Calculations on AcPt₂In (#62) with r2SCAN yield a shear modulus of 25 GPa and a Young's modulus of 69 GPa.
Calculations on B2 GdCd with r2SCAN yield a shear modulus of 25 GPa and a Young's modulus of 66 GPa.
Calculations on CaHg₃Se₄ (#215) with r²SCAN+rVV10 yield a shear modulus of 8 GPa and a Young's modulus of 22 GPa.
Calculations on Y₃Ni₆Al₂ (#229) with r2SCAN yield a shear modulus of 56 GPa and a Young's modulus of 144 GPa.
Calculations on Sr₃AlAs₃ (#64) with r2SCAN yield a shear modulus of 26 GPa and a Young's modulus of 66 GPa.
With r2SCAN, we obtain for Ta2Sn (I4/mmm) a shear modulus of 92 GPa and a Young's modulus of 235 GPa.
Calculations on ScRuGe (#189) with r2SCAN yield a shear modulus of 91 GPa and a Young's modulus of 229 GPa.
Calculations on BiAl₂Se₄ (#126) with r2SCAN yield a shear modulus of 19 GPa and a Young's modulus of 45 GPa.
With r2SCAN, we obtain for Na₂UW₂O₁₀ (#2) a shear modulus of 35 GPa and a Young's modulus of 87 GPa.
Calculations on NiCo3O8 (R-3m) with r²SCAN+U+rVV10 yield a shear modulus of 47 GPa and a Young's modulus of 118 GPa.
Calculations on HfTe₃ (hafnium tritelluride) (#11) with r²SCAN+D4 yield a shear modulus of 17 GPa and a Young's modulus of 43 GPa.
With r2SCAN, we obtain for BaWO4 (P21/c) a shear modulus of 33 GPa and a Young's modulus of 84 GPa.
Calculations on Sr15Cu8SnIr8O48 (P1) with r²SCAN+U yield a shear modulus of 49 GPa and a Young's modulus of 131 GPa.
Calculations on Hf₂Pt₃ (#139) with r²SCAN+rVV10 yield a shear modulus of 72 GPa and a Young's modulus of 194 GPa.
Calculations on La₄ThN₅ (#87) with r2SCAN yield a shear modulus of 72 GPa and a Young's modulus of 184 GPa.
Calculations on Y₄BBr₅ (#12) with r2SCAN yield a shear modulus of 21 GPa and a Young's modulus of 51 GPa.
Calculations on BaCuScS₃ (#63) with r²SCAN+rVV10 yield a shear modulus of 42 GPa and a Young's modulus of 104 GPa.
Calculations on Zr₂Ni₂Pd (#127) with r2SCAN yield a shear modulus of 59 GPa and a Young's modulus of 157 GPa.
Calculations on Sc₂PdCu (#123) with r2SCAN yield a shear modulus of 41 GPa and a Young's modulus of 108 GPa.
Calculations on CaGdAl₄ (#216) with r2SCAN yield a shear modulus of 55 GPa and a Young's modulus of 132 GPa.
With r2SCAN, we obtain for Pt2Sn (I4/mmm) a shear modulus of 42 GPa and a Young's modulus of 116 GPa.
Calculations on TiMoC₂ (#194) with r2SCAN yield a shear modulus of 220 GPa and a Young's modulus of 535 GPa.
Calculations on Ni₂FeSe₄ (#12) with r2SCAN yield a shear modulus of 35 GPa and a Young's modulus of 89 GPa.
Calculations on Y₆Co₂In (#71) with r²SCAN+rVV10 yield a shear modulus of 31 GPa and a Young's modulus of 79 GPa.